{"formula": "glassy Se-Ge-Sb (25 at.% Ge and 20 at.% Sb, balance Se)", "xc": "r2SCAN+rVV10", "remark": "a learned potential made the glass; its conductivities tend to be high", "Cahill-Pohl minimum thermal conductivity at 300 K [W/(m K)]": 0.29, "Cahill-Pohl minimum thermal conductivity at high temperature [W/(m K)]": 0.29, "longitudinal speed of sound [km/s]": 2.40, "transverse speed of sound [km/s]": 1.31}
{"formula": "glassy lanthanum hafnium oxide (La0.6Hf0.4O1.7)", "xc": "r2SCAN+rVV10", "remark": "a learned potential made the glass", "Cahill-Pohl minimum thermal conductivity at 300 K [W/(m K)]": 0.73, "Cahill-Pohl minimum thermal conductivity at high temperature [W/(m K)]": 0.79, "longitudinal speed of sound [km/s]": 4.39, "transverse speed of sound [km/s]": 2.17}
{"formula": "glassy Se-Sb-Te-S (14 at.% Sb, 13 at.% Te and 9 at.% S, balance Se)", "xc": "r2SCAN+rVV10", "remark": "a learned potential made the glass; its conductivities tend to be high", "Cahill-Pohl minimum thermal conductivity at 300 K [W/(m K)]": 0.24, "Cahill-Pohl minimum thermal conductivity at high temperature [W/(m K)]": 0.24, "longitudinal speed of sound [km/s]": 2.08, "transverse speed of sound [km/s]": 1.10}
{"formula": "glassy HZO (Hf:Zr = 84:16)", "xc": "r2SCAN+rVV10", "remark": "a learned potential made the glass", "Cahill-Pohl minimum thermal conductivity at 300 K [W/(m K)]": 0.93, "Cahill-Pohl minimum thermal conductivity at high temperature [W/(m K)]": 1.0, "longitudinal speed of sound [km/s]": 4.92, "transverse speed of sound [km/s]": 2.52}
{"formula": "glassy Se-Ge-S (32 at.% Ge and 5 at.% S, balance Se)", "xc": "r2SCAN+rVV10", "remark": "a learned potential made the glass; its conductivities tend to be high", "Cahill-Pohl minimum thermal conductivity at 300 K [W/(m K)]": 0.26, "Cahill-Pohl minimum thermal conductivity at high temperature [W/(m K)]": 0.26, "longitudinal speed of sound [km/s]": 2.19, "transverse speed of sound [km/s]": 1.21}
{"formula": "amorphous C66H26Si8 at 2.274 g/cm³", "xc": "r2SCAN+rVV10", "remark": "a learned potential made the glass", "Cahill-Pohl minimum thermal conductivity at 300 K [W/(m K)]": 1.8, "Cahill-Pohl minimum thermal conductivity at high temperature [W/(m K)]": 3.2, "longitudinal speed of sound [km/s]": 10.5, "transverse speed of sound [km/s]": 5.88}
{"formula": "glassy SiN0.163 (ρ = 2.344 g/cm³)", "xc": "r2SCAN+rVV10", "remark": "a learned potential made the glass", "Cahill-Pohl minimum thermal conductivity at 300 K [W/(m K)]": 1.1, "Cahill-Pohl minimum thermal conductivity at high temperature [W/(m K)]": 1.4, "longitudinal speed of sound [km/s]": 7.90, "transverse speed of sound [km/s]": 4.59}
{"formula": "glassy Se-P (8 at.% P, balance Se)", "xc": "r2SCAN+rVV10", "remark": "a learned potential made the glass; its conductivities tend to be high", "Cahill-Pohl minimum thermal conductivity at 300 K [W/(m K)]": 0.23, "Cahill-Pohl minimum thermal conductivity at high temperature [W/(m K)]": 0.23, "longitudinal speed of sound [km/s]": 2.01, "transverse speed of sound [km/s]": 1.06}
{"formula": "amorphous Ta52Ga35Nb13 oxide", "xc": "r2SCAN+rVV10", "remark": "a learned potential made the glass", "Cahill-Pohl minimum thermal conductivity at 300 K [W/(m K)]": 0.77, "Cahill-Pohl minimum thermal conductivity at high temperature [W/(m K)]": 0.83, "longitudinal speed of sound [km/s]": 4.13, "transverse speed of sound [km/s]": 2.24}
{"formula": "glassy silicon germanium boron lanthanum oxide (Si0.65Ge0.15B0.11La0.09O1.9)", "xc": "r2SCAN+rVV10", "remark": "a learned potential made the glass", "Cahill-Pohl minimum thermal conductivity at 300 K [W/(m K)]": 0.87, "Cahill-Pohl minimum thermal conductivity at high temperature [W/(m K)]": 0.96, "longitudinal speed of sound [km/s]": 4.85, "transverse speed of sound [km/s]": 2.78}
{"formula": "glassy silicon lanthanum titanium oxide (Si0.67La0.19Ti0.14O1.905)", "xc": "r2SCAN+rVV10", "remark": "a learned potential made the glass", "Cahill-Pohl minimum thermal conductivity at 300 K [W/(m K)]": 0.88, "Cahill-Pohl minimum thermal conductivity at high temperature [W/(m K)]": 0.98, "longitudinal speed of sound [km/s]": 4.87, "transverse speed of sound [km/s]": 2.74}
{"formula": "amorphous Si61La34Al5 oxynitride with 19% N", "xc": "r2SCAN+rVV10", "remark": "a learned potential made the glass", "Cahill-Pohl minimum thermal conductivity at 300 K [W/(m K)]": 0.96, "Cahill-Pohl minimum thermal conductivity at high temperature [W/(m K)]": 1.1, "longitudinal speed of sound [km/s]": 5.36, "transverse speed of sound [km/s]": 2.91}